Simulation summary

According to r2SCAN+rVV10, SrMg₂Bi₂(10-11) covered by ZrSi₂(001) (remark: this method failed a lab check: work of separation) has a W_sep of 0.899 J m-2.
According to r2SCAN+rVV10, LiC(011) covered by Al(100), lattice match 4 (remark: this method failed a lab check: work of separation) has a W_sep of 0.461 J m-2.
At the r2SCAN+rVV10 level, GaAs(100) covered by Sr₂TiO₄(001), lattice match 2 shows a W_sep of 1.18 J m-2, a minimum atom–atom distance between film and substrate of 1.88 Å and an interface dipole potential of -2.92 eV.
According to r2SCAN+rVV10, ferroelectric orthorhombic HfO₂(110) covered by Pt(111), lattice match 2 (remark: this method failed a lab check: work of separation) has a W_sep of 1.77 J m-2.
According to r2SCAN+rVV10, KO(111) covered by LiPd(10-11) (remark: this method failed a lab check: work of separation) has a W_sep of 0.627 J m-2.
At the r2SCAN+rVV10 level, BaO(100) covered by cubic ZnS(110) shows a W_sep of 0.584 J m-2, a minimum atom–atom distance between film and substrate of 1.91 Å and an interface dipole potential of 1.99 eV.
At the r2SCAN+rVV10 level, δ-NbN(100) covered by YCu₅(10-10) shows a W_sep of 2.38 J m-2, a minimum atom–atom distance between film and substrate of 2.02 Å and a junction contact potential of 0.367 eV.
According to r2SCAN+rVV10, ZrSiO₄(110) covered by Ca₄As₂O(001) has a W_sep of 0.598 J m-2, a minimum atom–atom distance between film and substrate of 2.29 Å and an interface dipole potential of -0.532 eV.
According to r2SCAN+rVV10, PtSb(10-10) covered by BaNbO₃(100) has a W_sep of 1.21 J m-2, a minimum atom–atom distance between film and substrate of 3.06 Å and a junction contact potential of -2.53 eV.
According to r2SCAN+rVV10, K₂SiF₆(111) covered by MoSe₂(0001) has a W_sep of 0.237 J m-2, a minimum atom–atom distance between film and substrate of 3.33 Å and an interface dipole potential of 0.258 eV.
According to r2SCAN+rVV10, ScAl₃(100) covered by 1T'-MoTe₂(001) has a W_sep of 0.797 J m-2, a minimum atom–atom distance between film and substrate of 2.80 Å and a junction contact potential of 0.807 eV.
According to r2SCAN+rVV10, SrAg₅(10-10) covered by Cr₃C₂(001) has a W_sep of 2.41 J m-2, a minimum atom–atom distance between film and substrate of 2.43 Å and a junction contact potential of 0.508 eV.
According to r2SCAN+rVV10, InSb(110) covered by LaOF(100) has a W_sep of 0.399 J m-2, a minimum atom–atom distance between film and substrate of 2.10 Å and an interface dipole potential of -1.52 eV.
At the r2SCAN+rVV10 level, ZrS₂(0001) covered by Ba₂Bi₂O₅(100) shows a W_sep of 0.624 J m-2, a minimum atom–atom distance between film and substrate of 2.01 Å and an interface dipole potential of -1.90 eV.
According to r2SCAN+rVV10, ZrSi₂(021) covered by Na(110), lattice match 2 has a W_sep of 1.29 J m-2, a minimum atom–atom distance between film and substrate of 2.83 Å and a junction contact potential of -1.95 eV.
At the r2SCAN+rVV10 level, Hf₃Al₃C₅(0001) covered by ScAl₃(110), lattice match 2 shows a W_sep of 2.56 J m-2, a minimum atom–atom distance between film and substrate of 2.58 Å and a junction contact potential of 0.374 eV.